DFT results

Formula & Case & Method & Remark & Quadrupole coupling C_Q of ²H [MHz] & Field-gradient asymmetry η \\
\hline
reduced-density amorphous InGaZnO4 (ρ = 5.53 g cm⁻³) & H atom (neighbours In at 1.99 Å (which has 4 O), In at 2.00 Å (5 O); nearest O at 2.48 and 2.65 Å) at interstitial H (charge -1; as H on metal; nearest metals In at 2.0 Å, In at 2.0 Å, Zn at 2.4 Å, Zn at 2.9 Å and In at 3.1 Å) & LAK on r2SCAN geometries & such values missed their lab check, which had only other elements; a learned potential made the glass; usually not the lowest form at this charge & 0.030 & 0.86 \\